Simulation summary

[PET-OMAD-S (machine-learned potential)] monoclinic GaAlO₃: atomic volume = 9.9 Å^3/atom